Calculated properties

- SiBr3I_ads → SiBr3_ads + I_ads on silicon-terminated TaSi2(10-12): r2SCAN+rVV10//rev-vdW-DF2 (remark: not checked against measurements; the surface itself rearranges) reaction energy (each species adsorbed separately) -1.59 eV
- clean (10-10) surface of ruthenium, reaction HfCl4 → HfCl3* + Cl*, 0.92 nm² of surface per supercell: RPBE//r2SCAN+rVV10 (remark: not checked against measurements; its electronic state is in doubt; r2SCAN+rVV10's magnetism here may be an artefact) reaction energy (from the separated reactants to the adsorbed products) -1.87 eV
- ring-opening step cyclo[CCCH2CH2CH(O)CH]* -> CCH2CH2CH(O)CHC* on the W(110) surface: optB88-vdW//rev-vdW-DF2 (remark: not checked against measurements) reaction energy (each species adsorbed separately) -0.33 eV
- amorphous MoO3 with 4.1 OH per nm² (a model of molybdenum's native oxide), reaction MoOCl4 → MoOCl3* + Cl*, 1.46 nm² cell: ωB97M-V//r2SCAN+rVV10 (remark: not checked against measurements; one patch of a glass that a learned potential made) reaction energy (from the separated reactants to the adsorbed products) -0.85 eV
- dissociation of adsorbed H2 into 2 H adatoms on Rh(111) with PF3 preadsorbed at 3.0 nm⁻², slab area 1.01 × 10⁻¹⁴ cm² per cell: optB88-vdW//rev-vdW-DF2 (remark: not checked against measurements; it may split as it lands) reaction energy (each species adsorbed separately) -0.49 eV
- amorphous HfO2 with 6.7 OH per nm², reaction HfCl4 → HfCl3* + Cl* at a full inhibitor layer of HCOOH (bound by HCOOH + OH* → CHO2* + H2O; 6.7 per nm²), less one molecule per cell,, 1.19 nm² cell: optB88-vdW//r2SCAN+rVV10 (remark: not checked against measurements; one patch of a glass that a learned potential made; other bonds change too) reaction energy (from the separated reactants to the adsorbed products) -1.60 eV
- CH3CH(CH)NCHCNC(CH2)CH2* → CH3CH(C)NCHCNC(CH2)CH2* + H* on Ni(111): r2SCAN+rVV10//rev-vdW-DF2 (remark: not checked against measurements; its magnetic state may differ from rev-vdW-DF2's) reaction energy (each species adsorbed separately) 0.04 eV
- elementary step CHCH2CCCHCHC* + O* → CHCHCCCHCHC* + OH* on Ir(211): optB88-vdW//rev-vdW-DF2 (remark: not checked against measurements) reaction energy (each species adsorbed separately) -0.12 eV
- the reaction SiCl* → Cl* + Si* on Si-terminated Mo5Si3(110): rev-vdW-DF2 (remark: not checked against measurements) reaction energy (each species adsorbed separately) -0.14 eV
- MoCl5_ads → MoCl4_ads + Cl_ads on silicon-terminated Mo3Si(110): rev-vdW-DF2 (remark: this method puts whole depositions too far uphill) reaction energy (each species adsorbed separately) -0.43 eV
- Si32P4O74 model of phosphosilicate glass with one phosphorus atom per eight silicon atoms, reaction P-O + NH3 → P-NH2 + H-O of one molecule with one P-O bond, one typical scissile bond of 1.56 Å, first coordination shell of the attacked P: 4 O, of the leaving O: 1 P and 1 Si subtending 143°: rev-vdW-DF2 on r2SCAN+rVV10 geometries (remark: the same calculation in r2SCAN+rVV10 missed its lab check on reaction energies; the glass is a bond-switching model) reaction energy (from the free gas and the empty glass, negative if favourable) -0.01 eV
- CH3NCH2* → CH3NCH* + H* on Mo(110): rev-vdW-DF2 (remark: not checked against measurements) reaction energy (each species adsorbed separately) -0.65 eV
- surface reaction HI(ads) → H(ads) + I(ads) on Si-terminated NiSi2(111): RPBE//rev-vdW-DF2 (remark: not checked against measurements) reaction energy (each species adsorbed separately) -1.32 eV
- CHNH dissociation into CH and NH on the Al-terminated (110) surface of γ-TiAl: RPBE//rev-vdW-DF2 (remark: not checked against measurements) reaction energy (each species adsorbed separately) -1.24 eV
- amorphous Si3N4 with 4.3 NH2 and 4.3 NH per nm², reaction N-H* + MoCl5 → N-MoCl4* + HCl, 1.16 nm² cell: optB88-vdW//r2SCAN+rVV10 (remark: not checked against measurements; its edge-sharing tetrahedra may be unusually reactive; one patch of a glass that a learned potential made; the adsorbed by-product has given its proton to another atom; the slab has a lower form) reaction energy (from the separated reactants to the adsorbed products) -1.11 eV, desorption energy of the gaseous product 0.40 eV
- amorphous SiO2 film surface with an areal OH density of 4.1/nm², reaction [C5H13O2Si]* + Ru(dmbd)(CO)3 → [C5H13O2Si]Ru(dmbd)(CO)2* + CO (Ru(dmbd)(CO)3 = tricarbonyl(2,3-dimethylbutadiene)ruthenium) at a full inhibitor layer of trimethoxy(propyl)silane (bound by Si(nPr)(OMe)3 + H* → SiC5H13O2* + CH4O; 2.8 per nm²), less one molecule per cell,, 1.45 nm² of surface per supercell: ωB97M-V//r2SCAN+rVV10 (remark: not checked against measurements; one patch of a glass that a learned potential made; the slab has a lower form) reaction energy (from the separated reactants to the adsorbed products) 0.66 eV, reaction energy (from the separated reactants to the separated products) 0.81 eV
- SiClN(CH3)2* → SiN(CH3)2* + Cl* step on the Si-terminated PtSi(011) slab (axes b < a < c): RPBE//rev-vdW-DF2 (remark: not checked against measurements) reaction energy (each species adsorbed separately) -0.15 eV
- SiBrCH3* dissociation to CH3* and SiBr* on the silicon-terminated (021) surface of C49-phase TiSi2 (a < c < b setting): r2SCAN+rVV10//rev-vdW-DF2 (remark: not checked against measurements) reaction energy (each species adsorbed separately) -0.49 eV
- amorphous Al2O3 film surface with an areal OH density of 7.2/nm², reaction O-H* + MoO2Cl2 → O-MoO2Cl* + HCl at a full inhibitor layer of 1,2,4-triazole (bound by triazole + OH* → C2H2N3* + H2O; 2.7 per nm²), 1.11 nm² of surface per supercell: optB88-vdW//r2SCAN+rVV10 (remark: not checked against measurements; one patch of a glass that a learned potential made; the slab has a lower form) reaction energy (from the separated reactants to the adsorbed products) -0.66 eV, reaction energy (from the separated reactants to the separated products) -0.18 eV
- MoCl4* decomposition to MoCl3* + Cl* over Mo/N-terminated β-Mo2N(001): r2SCAN+rVV10//rev-vdW-DF2 (remark: this method puts whole depositions too far uphill; may include the slab's own magnetism) reaction energy (each species adsorbed separately) 0.51 eV
- transfer of the cyclopentadienyl ring from adsorbed CpAl(CH3CH(CH2)CH3)2 to the Al/Co-terminated CoAl(110) surface to leave adsorbed Al(CH3CH(CH2)CH3)2: r2SCAN+rVV10//rev-vdW-DF2 (remark: this method puts whole depositions too far uphill; the slab's lower magnetic state isn't used) reaction energy (each species adsorbed separately) -0.01 eV
- H loss from CH3N* to give CH2N* and H* on the Si-terminated (210) facet of HfSi (axis convention b < c < a): rev-vdW-DF2 (remark: not checked against measurements) reaction energy (each species adsorbed separately) 0.57 eV
- dissociation of adsorbed CH3N(CH)CH2 into adsorbed CH3N(CH)CH and H on the Al/Rh-terminated RhAl(110) surface: optB88-vdW//rev-vdW-DF2 (remark: not checked against measurements) reaction energy (each species adsorbed separately) 0.32 eV
- splitting of adsorbed CH2CH into adsorbed CH2C and one hydrogen adatom on the silicon-terminated (10-11) plane of hexagonal MoSi2: RPBE//rev-vdW-DF2 (remark: not checked against measurements) reaction energy (each species adsorbed separately) 0.03 eV